Computed values

model structure 4 for the SiO₂-on-Si(001) system, mean line of the regular Si atoms inside the amorphous SiO2 in a stack | HSE06 ΔSCF (remark: one small model of the interface; includes this model's interface dipole) | Si 2p binding energy relative to the Si valence band maximum, calibrated to one measured line: 103.25 eV